First-principles data

| compound | space group | theory | result |
|---|---|---|---|
| cubic La$_3$Cu$_3$As$_4$ | I$\bar{4}$3d, no. 220 | r2SCAN | mean La Bader volume 20.9 Å³; mean Cu Bader volume 14.3 Å³; mean As Bader volume 26.2 Å³ |
| tetragonal Mg$_2$Ir$_3$PdSn$_4$ | P$\bar{4}$m2, no. 115 | r2SCAN | mean Mg Bader volume 7.9 Å³; mean Pd Bader volume 20.4 Å³; mean Ir Bader volume 28.7 Å³; mean Sn Bader volume 20.6 Å³ |
| trigonal CePdI$_6$ | P$\bar{3}$1m, no. 162 | r2SCAN+rVV10 | mean Ce Bader volume 20.1 Å³; mean Pd Bader volume 17.9 Å³; mean I Bader volume 45.7 Å³ |
| Ca2Zn6Ga | P-3m1 | r2SCAN | mean Ca Bader volume 14.2 Å³; mean Zn Bader volume 18.8 Å³; mean Ga Bader volume 23.5 Å³ |
| tetragonal Na$_4$GeS$_4$ | P$\bar{4}$2$_1$c, no. 114 | r2SCAN | mean Na Bader volume 10.1 Å³; mean Ge Bader volume 13.0 Å³; mean S Bader volume 37.5 Å³ |
| tetragonal CaMg$_2$Ag$_2$ | I4/mmm, no. 139 | r2SCAN | mean Ca Bader volume 16.1 Å³; mean Mg Bader volume 9.0 Å³; mean Ag Bader volume 41.1 Å³ |
| monoclinic C$_{11}$H$_{11}$N$_3$ | C2, no. 5 | r2SCAN+rVV10 | mean C Bader volume 10.5 Å³; mean H Bader volume 5.7 Å³; mean N Bader volume 15.3 Å³ |
| orthorhombic NiTe$_2$O$_5$ | Pnma, no. 62 | r2SCAN+U | mean Ni Bader volume 9.0 Å³; mean Te Bader volume 18.1 Å³; mean O Bader volume 14.0 Å³ |
| AgZnNi2F8 | C2/m | r2SCAN+U | mean Ag Bader volume 14.7 Å³; mean Zn Bader volume 8.5 Å³; mean Ni Bader volume 9.1 Å³; mean F Bader volume 13.0 Å³ |
| Cs3RhI6 | C2/m | r2SCAN+rVV10 | mean Cs Bader volume 41.0 Å³; mean Rh Bader volume 16.4 Å³; mean I Bader volume 50.0 Å³ |
| tetragonal ScHf$_2$Al$_2$ | P4/mbm, no. 127 | r2SCAN | mean Sc Bader volume 13.3 Å³; mean Hf Bader volume 20.9 Å³; mean Al Bader volume 22.7 Å³ |
| monoclinic Na$_2$CeSc$_2$Se$_6$ | C2/m, no. 12 | r2SCAN+rVV10 | mean Na Bader volume 9.5 Å³; mean Ce Bader volume 19.0 Å³; mean Sc Bader volume 10.8 Å³; mean Se Bader volume 36.8 Å³ |